When In3PSb2 in I4/mmm (at 3 GPa) is calculated with GGA-PBE, the V/N is 25.3 Å³ per atom.